DFT results

Compound & Symmetry & Theory & Remark & Electron self-trapping energy [eV] \\
\hline
BaMg2O3 & Immm & r²SCAN & no self-trapped carrier was found & 0.00 \\